Calculated properties

compound	symmetry	theory	result
TlIn(BO₃)₂	R32	hybrid DFT (HSE06)	calculated min. direct gap 3.65 eV; calculated band gap with SOC 3.05 eV; ρ_calc 6.62 g/cm³; energy above the lowest-energy combination of other phases 1 meV per atom
ordered NiGe₀.₈₇₅Si₀.₁₂₅	Pm	DFT (r2SCAN)	elastic shear modulus 74 GPa; Young modulus 191 GPa
Sb₁₄Te₃	P3̄m1	r2SCAN+D4	elastic shear modulus 14 GPa; Young modulus 33 GPa
Sc3Ti5N5	C2/m	DFT (r2SCAN)	elastic shear modulus 122 GPa; Young modulus 298 GPa
Ac₇ZnGa₃ThN₁₂	P1̄	hybrid DFT (HSE06)	calculated VBM–CBM gap 2.78 eV
Na₂Ba₂HgPo₂Te	R3̄m	r2SCAN+rVV10	volume 36.1 A^3/atom
ordered Zr₀.₅Ti₁.₅C	P3̄m1	DFT (r2SCAN)	bulk modulus B 133 GPa
WSi₂O₇	P42₁2	hybrid DFT (HSE06)	calculated min. direct gap 4.90 eV